Computed values

1. a-InGaZnO₄ cooled at a rate of 3 × 10¹² K/s, O atom (bonded to 2 Ga and 1 Zn; 3.13 Å from the defect) at an O vacancy (charge +2; the missing O was bonded to 1 In, 1 Ga and 2 Zn; nearest metals Zn at 2.1 Å, In at 2.2 Å, Zn at 2.3 Å, Ga at 2.6 Å and Ga at 3.6 Å): r²SCAN (remark: not checked against measurements; a learned potential made the glass; includes a lasting rearrangement of the glass; without the cell's charged background, about 0.2 eV higher per unit of positive charge; with the core hole its sign may differ) initial-state ΔBE(O 1s) vs. the O mean in the defect-free film 0.54 eV, initial-state contribution to the O 1s binding energy shift, referenced to the same atom with no defect present 0.31 eV